Calculated properties

Formula & System & Functional & Remark & Fermi level, counted upwards from the conduction band minimum, at which the ion takes two electrons and parts into a neutral O vacancy and a distant ion (charge +1) [eV] \\
\hline
Cl on O's site in amorphous Ga-Zn oxide (Ga:Zn = 2:1) & at an O site originally bonded to Ga at 1.86 Å, Ga at 1.92 Å, Ga at 2.02 Å & HSE06 & a learned potential made the glass; not checked against measurements; one site in one model & 0.66 \\
fluorine substituting for oxygen in amorphous indium zinc oxide with In:Zn = 1:2 & in place of an O atom that was bonded to two Zn (1.95, 2.03 Å) and two In (2.12, 2.51 Å) & r2SCAN & a learned potential made the glass; not checked against measurements; one site in one model & 0.83 \\